First-principles data

With PBE+D3(BJ), we obtain for an isolated sheet of monoclinic BiSbSeTe2 (Pm) (thickness of 2 layers) a calculated band gap of 0.4 eV. With r2SCAN, we obtain for the (010) surface of Ta2W2Mo (Cm) (4.5 Å film) a calculated band gap of 0.0 eV.